{"formula": "GaCuTeO6", "sg": "P4_2nm", "xc": "r2SCAN+U", "mass per unit volume [g/cm³]": 6.38, "signed distance to the hull of all other phases (positive above) [meV per atom]": 53}